B on an interstitial site at the (131) twin boundary in C54-structured TiSi2, most stable site, one solute atom per 0.73 nm², with a the shortest axis and c the longest
functional: r2SCAN
smallest B-Si spacing around the B solute: 1.91 angstrom
smallest B-Ti spacing around the B solute: 2.28 angstrom
Bader charge of solute B: -2.49 e
Voronoi atomic volume of segregated B: 9.7 Å^3